| Compound | Space group | Case | Method | Remark | Result |
|---|---|---|---|---|---|
| missing oxygen atom in amorphous In-Ga-Zn oxide with In, Ga and Zn in the atomic ratio 5:1:6 | - | 162-atom sample no. 5, Fermi level at the conduction band minimum, against ½O2 | DD-PBE0 | a learned potential made the glass; not checked against measurements | lowest formation energy plus long-range migration barrier (charge +2) 3.83 eV |
| gaseous Fe(CO)3(N2)⁻ | - | doublet, anion of: tricarbonyl(dinitrogen)iron | ωB97X-D3(BJ) | - | zero-point energy 0.880 eV |
| gas-phase reaction SbMe2(SiMe3) → SbMe2 + SiMe3 | - | - | PBE0-D3(BJ) | - | Sb-Si distance to the leaving ligand in the reactant 2.582 Å; total Wiberg-Mayer bond order to the leaving ligand 0.93; relaxed force constant of the bond that breaks 134 N/m; Bader charge on the leaving ligand in the reactant 0.10 e; electronic dissociation energy to unrelaxed fragments 255 kJ/mol |
| W(110)/wz-AlN(0001)/W(110) heterostructure under short-circuit conditions | - | 10 cation planes thick, bcc W strained to fit the film, abrupt single-domain model, planes counted from the interface that the polarization points away from | r2SCAN+rVV10 | not checked against measurements | density of states at the Fermi level in cation plane 1 0.011 per eV per cation; density of states at the Fermi level in cation plane 2 0.00090 per eV per cation; density of states at the Fermi level in cation plane 3 9.6e-05 per eV per cation; density of states at the Fermi level in cation plane 4 9.8e-06 per eV per cation; density of states at the Fermi level in cation plane 5 1.7e-06 per eV per cation; density of states at the Fermi level in cation plane 6 5.1e-06 per eV per cation |
| O-terminated TiN(111) (1 ML of O on the sites of the next N layer, with H on one third of the O atoms) | - | I atom (bonded to Hf; accepting an H bond from O; one of 4 alike) of intact adsorbed HfI4, coverage 1.08 per nm² | r2SCAN on r2SCAN+rVV10 geometries | an idealized termination | Bader charge of I (ground state) -0.52 e; Bader charge of I (with the core hole, counting its charge) 0.06 e; adsorbate's gain of Bader electrons with the core hole (which overstates the charge transfer) 0.53; range of the initial-state I 3d5/2 shifts over the like atoms (highest less lowest) 0.22 eV |
| gas-phase dissociative electron attachment e⁻ + Ge(OH)(acac) → Ge(acac) + OH⁻ | - | acac: acetylacetonato | r2SCAN-D4//ωB97X-D3(BJ) | not checked against measurements | thermochemical threshold energy at 0 K 2.69 eV |
| aqueous cleavage of the Si-O bond of Si(CH3)3-OSi(OH)3 (a cluster model of a silylated oxide or low-k film) by NH2OH (by its O) | - | 3 further explicit waters, etchant at 1 mol/L, direct path with no adduct | ωB97M-V/C-PCM//B3LYP-D4 | this method missed its lab check; a lower path may exist | Gibbs energy barrier at 25 °C (largest rise from the reactants or any minimum reached first) 145.4 kJ/mol; log10 of the Eyring rate per bond in s⁻¹ (25 °C, 1 mol/L of etchant) -12.7 |
| amorphous Si3N4 with 4.3 NH2 and 4.3 NH per nm² | - | reaction N-H* + HfCl4 → N-HfCl3* + HCl at a full inhibitor layer of acetylacetone (enol) (bound by Hacac + NH2* → C5H7O2* + NH3; 3.4 per nm²), less one molecule per cell,, 1.16 nm² cell | ωB97M-V//r2SCAN+rVV10 | not checked against measurements; from a constrained structure, not a true saddle; its edge-sharing tetrahedra may be unusually reactive; one patch of a glass that a learned potential made; the slab has a lower form | transition-state energy (relative to the separated reactants) -0.43 eV; activation barrier (from the adsorbed state) 1.13 eV; shift of the transition-state energy by the inhibitor (inhibited less uninhibited surface, each at its best site) 0.90 eV |
| adsorbate-free W(110) | - | surface W atom (bonded to 10 W, and to O of the adsorbate; 0.1 Å above the adsorbate-free surface's top heavy atom) beside reacted W(CO)6 (split into C5O5W (on W) and CO (on W)), coverage 0.88 per nm² | r2SCAN ΔSCF on r2SCAN+rVV10 geometries | its lab check passed, but had no case like this; other products may be lower | core-level W 4f7/2 binding energy (from the Fermi level, calibrated to one measured line) 31.39 eV; core-level W 4f7/2 binding-energy shift (relative to the substrate's own line) 0.00 eV; initial-state part of the W 4f7/2 shift (relative to the substrate's own line) 0.21 eV; final-state (screening) part of the W 4f7/2 shift (relative to the substrate's own line) -0.21 eV |
| monoclinic ZrO<sub>2</sub>(-111) ALD starting surface with 4.5 bridging hydroxyls (OH) per nm² | - | reaction O-H* + O-Hf(NMe2)3* → (O)2Hf(NMe2)2* + HNMe2 (later ligand exchange; following O-H* + Hf(NMe2)4 → O-Hf(NMe2)3* + HNMe2; the grafted Hf is bonded to two O of the surface), 1.33 nm² cell | r2SCAN+rVV10 | not checked against measurements; may be largely strain | reaction energy (to the separated products) 1.23 eV; reaction energy (to the adsorbed products, before desorption) 0.18 eV; desorption energy of the gaseous product 1.05 eV |
| third transition state (TS3) on the pathway in which HF₂⁻ attacks NbO(OH)₂-ONbO(OH)₂ (a cluster representing Nb₂O₅) in water and cleaves its Nb–O bond | - | 3 further explicit waters, etchant at 1 mol/L, a path on which the metal first binds the new group; at this point: H transfer | B3LYP-D4/C-PCM | - | Nb-O distance (bond to the leaving group) 2.009 Å; magnitude of the imaginary frequency 477 cm-1 |
| alpha-quartz SiO<sub>2</sub> | No. 154 | S incorporated on the O sublattice complexed with N incorporated on the O sublattice, charge -1, atom: S with 2 Si at 2.05 to 2.14 Å, part of the defect | PBEsol ΔSCF on r2SCAN geometries | such values missed their lab check, which had only other elements | core-level S 2p binding-energy shift (relative to S on O's site at charge 0) -1.32 eV |
| clean AlN(10-10) | - | gain peak (mostly the bend of NH bonded to Al and N) in the infrared difference spectrum (after less before, reacting groups only, field normal to the surface, 20 cm-1 line width) of the step N2H4(g) → N2H3* + H* (at two bonded surface atoms (bare Al and bare N)), 1.2 nm² cell | r2SCAN+rVV10 | not checked against measurements; the product may have lower forms | infrared intensity gained (per cell, as that of one line of the same height) 1.9 km/mol |
| Al1 Li2 Rh1 | No. 216 | - | hybrid DFT (HSE06) | not checked against measurements | product ρλ of resistivity and mean free path (constant mean free path) 9.48 ×10⁻¹⁶ Ω m² |
| the (113)[1-10] symmetric tilt grain boundary in C11b WSi2 | - | - | DFT (r2SCAN) | - | shortest Si-Si distance 2.31 Å; shortest Si-W distance 2.50 Å; shortest W-W distance 2.51 Å |
| cyclo[CH<sub>2</sub>CHCHCHCHCH] adsorbed on MoSi<sub>2</sub>(112), tetragonal polymorph, Si-terminated | - | - | rev-vdW-DF2 | - | net Bader charge on the adsorbate -1.61 e; work function change on adsorption (one adsorbate per 1.24 nm²) -0.26 eV; highest harmonic wavenumber of the adsorbate 3067 cm-1 |
| the reaction COH* → CO* + H* on Si-terminated PtSi(011) (axes b < a < c) | - | - | harmonic transition-state theory on r2SCAN+rVV10//rev-vdW-DF2 | the same calculation in rev-vdW-DF2 missed its lab check on barriers; the surface itself rearranges | log10 of the forward rate constant in s⁻¹ (200 °C) 7.7; log10 of the forward rate constant in s⁻¹ (300 °C) 8.6; log10 of the forward rate constant in s⁻¹ (400 °C) 9.2; log10 of the backward rate constant in s⁻¹ (300 °C, per site at unit coverages) -3.9 |
| unmodified (10-10) surface of B4-type (wurtzite) ZnO | - | reaction Zn* + In(CH3)3(g) → [1 In in Zn's place, with 1 CH3 adsorbed]* + Zn(CH3)2(g) at a top Zn atom (originally bonded to 3 O), 1.34 nm² cell | HSE06-D3(BJ)//r2SCAN+rVV10 | not checked against measurements | reaction energy of the conversion -0.91 eV |
| bare RuAl(110) | - | N atom (in C4H11NSi; bonded to 2 C and Si, and to Al of the surface) of reacted SiH3(NEt2) (split into C4H11NSi (on Al and Ru) and 2 × H (on Ru)), coverage 1.00 per nm² | RPBE ΔSCF on r2SCAN+rVV10 geometries | its lab check passed, but had no case like this; other products may be lower | core-level N 1s binding energy (from the Fermi level, calibrated to one measured line) 398.41 eV |
| SiH<sub>3</sub>* → SiH<sub>2</sub>* + H* on the Si-terminated NiSi<sub>2</sub>(111) surface | - | - | rev-vdW-DF2 | this method missed its lab check | activation barrier from the adsorbed reactant 0.74 eV |
| the gas-phase dissociative electron attachment e⁻ + SnH2(NCMe) → SnH2⁻ + MeCN | - | NCMe: acetonitrile | ωB97M-V//ωB97X-D3(BJ) | not checked against measurements | thermochemical threshold energy at 0 K -0.56 eV |
| InGaZnO<sub>4</sub> (amorphous, low density, 5.24 g/cm³) | - | Zn atom (bonded to 4 O; 2.94 Å from the defect) at interstitial H (charge -1; as H on metal; nearest metals Ga at 1.6 Å, In at 2.7 Å, Ga at 2.7 Å, Ga at 2.9 Å and Zn at 2.9 Å) | HSE06 on r2SCAN geometries | such values missed their lab check; a learned potential made the glass; usually not the lowest form at this charge | quadrupole coupling C_Q of ⁶⁷Zn 32.9 MHz |
| the reaction RhH(PF3)4(g) + 23/2 CH3CH(CH3)OH(g) → Rh(s) + 23/2 CH3C(CH3)O(g) + 4 PH3(g) + 12 HF(g) | - | - | ωB97M-V with measured sublimation enthalpies | this method missed its lab check | reaction enthalpy at 298 K 14.56 eV |
| transformation of HF plus SiH<sub>3</sub>Cl into HCl plus SiH<sub>3</sub>F under aqueous conditions | - | undissociated molecules at 1 mol/L in pure water, no explicit solvent | DLPNO-CCSD(T)/CBS//B3LYP-D4 plus ωB97M-V/SMD solvation | checked against only a few measurements; the continuum hydrates HF too weakly | Gibbs energy of reaction at 25 °C -26.1 kJ/mol |
| O vacancy close to the interface between Al<sub>2</sub>O<sub>3</sub> and 4H-SiC(0001) | - | 2.2 Å into the amorphous Al2O3 from interface 2, the C face, (000-1), of 4H-SiC against Al2O3, at a site bonded to 3 Al | TASK | one site in one model; includes a wider rearrangement of the stack; not converged with the cell's size; a lower structure may be missing; the same calculation in HSE06 missed its lab check | transition level above valence band of 4H-SiC (+2/0) 1.49 eV |
| Si0.5Ge0.5(100)-(2×1), with one H on each dimer atom | - | etch step F2(g) → 2 F (together on its neighbour Si), with the surface's Ge-Si and Si-H parted (the first reaction of F2 near the Ge-Si dimer bond of (*Si)2(*SiH)GeH), at a site where one Ge atom starts bonded to H at 1.54, Si at 2.40, Si at 2.41, Si at 2.44 Å, 1.22 nm² cell | r2SCAN+rVV10 | not checked against measurements; one random arrangement of the alloy; other bonds change too | reaction energy (from the separated reactants to the product) -7.53 eV |
| Si(111) with one H on each top Si atom | - | etch step (*Si)Ge(OH)3 → *Si(OH) + Ge(OH)2(g) (Ge(OH)2 leaving), 1.15 nm² cell | transition-state theory on r2SCAN+rVV10 | this method missed its lab check on barriers | log10 of the rate constant of crossing the barrier in s⁻¹ (25 °C) -5.6; log10 of the rate constant of crossing the barrier in s⁻¹ (250 °C) 2.1; log10 of the rate constant of crossing the barrier in s⁻¹ (600 °C) 6.2 |
| Au3 Hf1 | No. 59 | r2SCAN structure, axes a < c < b | HSE06 + Boltzmann transport with a constant mean free path | the same calculation in r2SCAN missed its lab check; a component's sign depends on the scattering that is assumed; so anisotropic that a polycrystal's value can lie far from the mean | ordinary weak-field Hall coefficient at 295 K (negative if electron-like) (field along a) -1.42 ×10⁻¹⁰ m³/C; ordinary weak-field Hall coefficient at 295 K (negative if electron-like) (field along b) 0.362 ×10⁻¹⁰ m³/C; ordinary weak-field Hall coefficient at 295 K (negative if electron-like) (field along c) 0.869 ×10⁻¹⁰ m³/C; ordinary weak-field Hall coefficient at 295 K (negative if electron-like) (averaged over directions) -0.064 ×10⁻¹⁰ m³/C |
| alpha-Mg | - | r2SCAN structure | HSE06 + Boltzmann transport with a constant mean free path | not checked against measurements | transverse orbital magnetoresistance Δρ/ρ (averaged over three axes, with field times mean free path at 100 T nm) 3.0 %; transverse orbital magnetoresistance Δρ/ρ (averaged over three axes, with field times mean free path at 1000 T nm) 68 %; longitudinal orbital magnetoresistance Δρ/ρ (averaged over three axes, with field times mean free path at 100 T nm) 1.3 %; longitudinal orbital magnetoresistance Δρ/ρ (averaged over three axes, with field times mean free path at 1000 T nm) 27 % |
| Ag | Fm-3m | Re on Ag's site at the intrinsic stacking fault on (111) | PBEsol on r2SCAN geometries | not checked against measurements; this method finds another magnetic state | segregation energy (on the site nearest the fault plane, negative if bound) 0.095 eV; segregation energy (on the lowest site near the fault, negative if bound) 0.000 eV |
| gaseous MnF3 | - | name: manganese trifluoride | PBE0-D3(BJ)//ωB97X-D3(BJ) | not checked against measurements | adiabatic ionization energy 11.71 eV; vertical electron affinity 2.28 eV; adiabatic electron affinity 3.31 eV; anion vertical detachment energy 4.59 eV |
| gaseous AlMe3(py) | - | name: trimethyl(pyridine)aluminium | ωB97X-D3(BJ) | - | Al-C distance (center to ligand) 1.979 Å; Al-N distance 2.062 Å; C-Al-C angle 116 degrees; smallest C-Al-N angle 100 degrees; largest C-Al-N angle 102 degrees |